Calculated properties

uncovered (0001) face of ruthenium, C atom (bonded to H, O and 2 C; one of 4 alike) of intact adsorbed Ti(OiPr)4, coverage 0.63 × 10¹⁴ cm⁻²
functional: r2SCAN on r2SCAN+rVV10 geometries
ground-state QTAIM charge of C: 0.50 e
final-state Bader charge of C, including the core-hole charge: -0.57 e
number of electrons gained by the adsorbate on core-hole formation from Bader analysis, which overestimates the charge transfer: 0.56

Ag in Fm3̄m, #225, interstitial C at the coherent twin boundary on (111)
functional: r2SCAN (VASP)
Bader charge of C at the lowest-energy site in the fault: -0.7 e
closest carbon–silver contact at the energetically preferred site inside the fault: 2.172 Å
QTAIM charge of C at a site remote from the fault: -0.7 e
d_min(C–Ag) far from the fault: 2.175 Å
relaxation volume at a bulk-like site far from the fault plane: 5.2 Å³

(101) surface of α-cristobalite SiO₂ bearing 2.4 trimethylsiloxy and 2.4 OH groups per square nanometer, C atom (in a molecule with no bond to the surface; bonded to 3 H and C; one of 8 alike) of intact adsorbed Hf(NEt2)4, coverage 0.61 × 10¹⁴ cm⁻²
functional: r2SCAN on r2SCAN+rVV10 geometries
remark: one of several forms of this termination
ground-state QTAIM charge of C: 0.02 e
final-state Bader charge of C, including the core-hole charge: -1.11 e
number of electrons gained by the adsorbate on core-hole formation from Bader analysis, which overestimates the charge transfer: 0.04
spread of initial-state C 1s binding-energy shifts over like sites (maximum minus minimum): 0.28 eV

bare monoclinic-phase HfO₂ (001) substrate, C atom (in C4F4; bonded to 2 C, and to Hf of the surface) of reacted hexafluorobutadiene (split into C4F4 (on Hf and O) and 2 × F (on Hf)), coverage 0.95 × 10¹⁴ cm⁻²
functional: r2SCAN on r2SCAN+rVV10 geometries
remark: the surface is metastable, as it has a lower form; other products may be lower
ground-state QTAIM charge of C: -0.10 e

H-terminated Ge(100)-(2×1) (one H per dimer atom), C atom (in C4H13N2Si; bonded to 3 H and N; one of 4 alike) of the adsorbed product of the step Ge-H* + SiH(NMe2)3 → Ge-SiH(NMe2)2* + HNMe2, coverage 0.78 × 10¹⁴ cm⁻²
functional: r2SCAN on r2SCAN+rVV10 geometries
remark: the product may have lower forms
ground-state QTAIM charge of C: 0.40 e
final-state Bader charge of C, including the core-hole charge: -0.74 e
number of electrons gained by the adsorbate on core-hole formation from Bader analysis, which overestimates the charge transfer: 0.21

hydroxylated alpha-phase Al₂O₃ (0001) with 15.3 × 10¹⁴ bridging OH groups per cm², C atom (in a molecule with no bond to the surface; bonded to 3 H and Si; one of 3 alike) of intact adsorbed SiMe3(OEt), coverage 0.73 × 10¹⁴ cm⁻²
functional: r2SCAN on r2SCAN+rVV10 geometries
ground-state QTAIM charge of C: -0.75 e
final-state Bader charge of C, including the core-hole charge: -1.41 e
number of electrons gained by the adsorbate on core-hole formation from Bader analysis, which overestimates the charge transfer: 0.06
spread of initial-state C 1s binding-energy shifts over like sites (maximum minus minimum): 0.32 eV

hydroxylated wurtzite ZnO(101̄0) with 3.0 on-top OH, 3.0 μ-OH and 3.0 H₂O per square nanometre, C atom (in C5H7O2; bonded to O and 2 C; one of 2 alike) of reacted acetylacetone (enol) (split into C5H7O2 (on Zn) and H (on O)), coverage 0.75 × 10¹⁴ cm⁻²
functional: r2SCAN on r2SCAN+rVV10 geometries
remark: other products may be lower
ground-state QTAIM charge of C: 0.81 e
spread of initial-state C 1s binding-energy shifts over like sites (maximum minus minimum): 0.06 eV